Simulation summary

Compound & System & Functional & Remark & Result \\
\hline
amorphous indium gallium zinc oxide with an atomic ratio of In:Ga:Zn = 5:1:3 & Zn atom (bonded to 5 O at 1.95 to 2.19 Å), defect-free quenched configuration #4 & r²SCAN with semicore states & such values missed their lab check; a learned potential made the glass & ⁶⁷Zn NMR quadrupolar coupling parameter C_Q 22.5 MHz \\
amorphous In-Ga-Zn oxide (In:Ga:Zn = 4:2:3) & Zn atom (bonded to 4 O at 1.95 to 2.06 Å), defect-free, quenched sample 5 & LAK on r²SCAN geometries & such values missed their lab check; a learned potential made the glass & ⁶⁷Zn NMR quadrupolar coupling parameter C_Q -11.7 MHz \\
amorphous InGaZnO4 (cooled at 270 K/ps) & Zn atom (bonded to 4 O at 1.94 to 2.03 Å), defect-free, quenched sample 7 & LAK on r²SCAN geometries & such values missed their lab check; a learned potential made the glass & ⁶⁷Zn NMR quadrupolar coupling parameter C_Q 27.8 MHz \\
amorphous indium gallium zinc oxide with an atomic ratio of In:Ga:Zn = 1:3:6 & Zn atom (bonded to 3 O; to 4 O without the defect; 2.37 Å from the defect) at an O vacancy holding one H (charge +1; as H on metal; the missing O was bonded to 1 In, 1 Ga and 2 Zn; nearest metals Ga at 1.9 Å, Zn at 2.0 Å, Zn at 2.4 Å, In at 2.8 Å and Zn at 3.6 Å) & LAK on r²SCAN geometries & such values missed their lab check; a learned potential made the glass & ⁶⁷Zn NMR quadrupolar coupling parameter C_Q 54.3 MHz \\
amorphous In-Ga-Zn oxide (In:Ga:Zn = 1:1:4) & Zn atom (bonded to 4 O; 3.62 Å from the defect) at an O vacancy (charge 0; the missing O was bonded to 4 Zn; nearest metals Zn at 1.5 Å, Zn at 1.8 Å, Zn at 1.9 Å, Zn at 3.2 Å and Zn at 3.3 Å) & LAK on r²SCAN geometries & such values missed their lab check; a learned potential made the glass; the sign means little, as η is near 1 & ⁶⁷Zn NMR quadrupolar coupling parameter C_Q -22.3 MHz \\
indium zinc oxide (amorphous, 1 In per 1 Zn) & Zn atom (bonded to 4 O; 3.08 Å from the defect) at an O vacancy holding one H (charge -1; as H on metal; the missing O was bonded to 2 In and 1 Zn; nearest metals In at 1.9 Å, Zn at 2.1 Å, In at 2.2 Å, In at 3.2 Å and Zn at 3.6 Å) & r2SCAN meta-GGA & such values missed their lab check; a learned potential made the glass; the structure isn't a minimum in HSE06; it may ionize in a larger cell; metals trap two of the electrons, and in HSE06 such forms are almost never as stable as charge +1 & ⁶⁷Zn NMR quadrupolar coupling parameter C_Q 17.0 MHz; electric-field-gradient (EFG) asymmetry η 0.47 \\
indium zinc oxide (amorphous, 1 In per 3 Zn) & Zn atom (bonded to 4 O; 2.30 Å from the defect) at interstitial H (charge -1; as a hydroxyl; nearest metals Zn at 2.3 Å, Zn at 2.3 Å, Zn at 2.4 Å, Zn at 2.5 Å and Zn at 2.7 Å) & r2SCAN meta-GGA & such values missed their lab check; a learned potential made the glass; it may ionize in a larger cell; metals trap two of the electrons, and in HSE06 such forms are almost never as stable as charge +1; includes a lasting rearrangement of the glass & ⁶⁷Zn NMR quadrupolar coupling parameter C_Q 26.3 MHz; electric-field-gradient (EFG) asymmetry η 0.73 \\
amorphous In-Ga-Zn oxide (In:Ga:Zn = 1:1:2) & Zn atom (with a share of the trapped electrons; neighbours O at 1.95, 2.03 and 2.03 Å; nearest metal Zn at 2.40 Å; 1.72 Å from the defect) at an O vacancy (charge 0; the missing O was bonded to 1 In, 1 Ga and 2 Zn; nearest metals Zn at 1.6 Å, Zn at 1.7 Å, In at 2.1 Å, Ga at 2.9 Å and Ga at 3.7 Å) & HSE06 on r²SCAN geometries & such values missed their lab check; a learned potential made the glass; includes a lasting rearrangement of the glass & ⁶⁷Zn NMR quadrupolar coupling parameter C_Q -9.0 MHz; electric-field-gradient (EFG) asymmetry η 0.66 \\
amorphous In-Zn oxide (In:Zn = 1:5) & Zn atom (bonded to 5 O; to 4 O without the defect; 1.73 Å from the defect) at an O vacancy (charge +2; the missing O was bonded to 4 Zn; nearest metals Zn at 1.7 Å, Zn at 2.1 Å, Zn at 2.9 Å, Zn at 2.9 Å and Zn at 3.0 Å) & HSE06 on r²SCAN geometries & such values missed their lab check; a learned potential made the glass & ⁶⁷Zn NMR quadrupolar coupling parameter C_Q 9.2 MHz \\
amorphous indium gallium zinc oxide with an atomic ratio of In:Ga:Zn = 1:3:2 & Zn atom (bonded to 4 O; 3.83 Å from the defect) at an O vacancy holding one H (charge +1; as H on metal; the missing O was bonded to 1 In, 1 Ga and 2 Zn; nearest metals Ga at 1.7 Å, Zn at 2.1 Å, Zn at 2.3 Å, In at 2.8 Å and Ga at 3.5 Å) & r2SCAN meta-GGA & such values missed their lab check; a learned potential made the glass & ⁶⁷Zn NMR quadrupolar coupling parameter C_Q 25.3 MHz; electric-field-gradient (EFG) asymmetry η 0.47 \\
amorphous In-Ga-Zn oxide (In:Ga:Zn = 2:1:1) & Zn atom (bonded to 4 O; 3.72 Å from the defect) at interstitial H (charge -1; as a hydroxyl; nearest metals Ga at 2.3 Å, Ga at 2.4 Å, Zn at 2.6 Å, Zn at 2.6 Å and Zn at 2.6 Å) & LAK on r²SCAN geometries & such values missed their lab check; a learned potential made the glass; it may ionize in a larger cell; metals trap two of the electrons, and in HSE06 such forms are almost never as stable as charge +1 & ⁶⁷Zn NMR quadrupolar coupling parameter C_Q -10.1 MHz \\
amorphous indium gallium zinc oxide with an atomic ratio of In:Ga:Zn = 3:1:2 & Zn atom (bonded to 4 O; 3.58 Å from the defect) at interstitial H (charge +1; as a hydroxyl; nearest metals Zn at 2.3 Å, Zn at 2.4 Å, In at 2.6 Å, In at 2.6 Å and In at 2.8 Å) & HSE06 on r²SCAN geometries & such values missed their lab check; a learned potential made the glass & ⁶⁷Zn NMR quadrupolar coupling parameter C_Q -15.1 MHz \\